ordered YGa2Al0.5In0.5N4 [#38] by LAK → calculated minimum vertical band gap 2.305 eV
Y3NbO7 [Cmcm], +2.4% biaxial strain in the (001) plane, other dimensions held by evGW0@r²SCAN → calculated minimum vertical band gap 5.171 eV
LuHf2NbO8 [I-4m2] by HSE06 → calculated minimum vertical band gap 4.228 eV, reciprocal of the direction-averaged inverse hole effective mass 4.305 m_e
RhSrBaH5 [#44], uniaxial ε_[100] = +2.4%, ε⊥ = 0 by DD-PBE0 → calculated minimum vertical band gap 1.181 eV
Zr4Pd4In2BiSb [I-4], +0.5% biaxial strain in the (001) plane by PBEsol → calculated minimum vertical band gap 0.442 eV
SnCdPb6Te8 [#10] by GAM → calculated minimum vertical band gap 0.666 eV
C22H18N2O2S4 [P21/c] by HSE06+D3(BJ) → calculated minimum vertical band gap 2.153 eV
InCs2I5 [#123] by DD-r²SCANH → calculated minimum vertical band gap 2.917 eV